Calculated properties

r2SCAN with HSE06 band edges gives magnesium replacing yttrium in Mo3Y2O12 [Pba2, No. 32] (multiplicity 4, Wyckoff letter c, fractional position 0.19, 0.5, 0.47) a zero-phonon line for electron capture in charge state 0 of 3.59 eV, a lattice relaxation energy for electron capture by the 0 charge state of 1.13 eV, a mean phonon energy Eph for capture of an electron by the 0 charge state of 81 meV, a lower limit of the Huang-Rhys parameter for electron capture at q = 0 of 13.9, a classical nonradiative multiphonon (NMP) barrier for electron capture in charge state 0 of 1.33 eV and a PL peak position for radiative electron capture by the 0 charge state of 2.46 eV.

r2SCAN+rVV10 with HSE06 band edges predicts that arsenic replacing tellurium in BiGeTe3 [P-31m, No. 162] has a (0/-) CTL above the VBM of 0.01 eV and a (0/-) CTL below the CBM of 0.74 eV.

r2SCAN with HSE06 band edges predicts that selenium replacing sulfur in Ir2S3 [Pbcn, No. 60] (defect on 8d at 0.15, 0.11, 0.39, under the growth conditions where it forms most easily) has a defect formation energy ΔHD,q (q = 0, EF = EV) of 0.24 eV.

HSE06 hybrid DFT predicts that silicon replacing phosphorus in alpha-CdP2 (4a site at (0.12, 0.44, 0.35)) has a (+/0) CTL above the VBM of 0.19 eV, a (+/0) CTL below the CBM of 1.92 eV, a (0/-) CTL above the VBM of 0.66 eV and a (0/-) CTL below the CBM of 1.45 eV.